Formula	System	Theory	Remark	Monolayer formation energy per molecule from the uncoated substrate and the vapor (negative values favorable) [eV]
clean copper (100) surface	ordered monolayer of the alcohol C4H10O (R-OH → RO* + ½ H2, R = butyl), 4.51 molecules per nm², 2 per cell	optB88-vdW on rev-vdW-DF2 geometries	not checked against measurements	-0.89
bare wurtzite ZnO(10-10)	ordered monolayer of the thiol C11H24OS (R-SH → RS* + H*, R = 11-hydroxyundecyl, H* on a surface anion), 4.47 molecules per nm², 3 per cell	r2SCAN+rVV10 on rev-vdW-DF2 geometries	not checked against measurements	-2.89